trigonal VFe3Si2 [P-3m1] / r²SCAN / chroma: 3 / L* value: 79 / a* (CIE 1976 L*a*b*): 1 / yellowness (b*): -3 / flat-surface absorptance averaged over the solar spectrum: 46 % / visible light transmission (VLT) at 10 nm film thickness: 13 %
Hf5Sn3 [P63/mcm], (21-30) surface / r²SCAN / work function: 4.5 eV
monoclinic In4SbS8 [Cm] / r2SCAN+rVV10 / calculated density: 4.26 g cm⁻³ / ΔE vs. competing phases: 117 meV atom⁻¹ / cohesive energy: 3.47 eV atom⁻¹ / density of states at the Fermi level: 0.05 per eV per atom
monoclinic SrCaCoN2 [C2/m] / r²SCAN / formation energy from the elements: -0.7 eV atom⁻¹
orthorhombic Mg2OS [Pmmn] / HSE / calculated band gap: 4.4 eV
rhombohedral Ba4Nb2WO12 [R3m] / an optimally tuned hybrid (PBE-based, with a spin-orbit correction) / calculated optimally tuned hybrid-functional separation between the lowest direct gap and the fundamental gap: 0.00 eV
monoclinic Ge2WO5 [P2_1/c] / r2SCAN+rVV10 / formation energy from the elements: -1.8 eV atom⁻¹
tetragonal Sr2CaTi3O9 [P4/mmm] / MPB, on r2SCAN with the gap of HSE06 / min. wavelength for anomalous dispersion (negative β_2) in a waveguide: 688 nm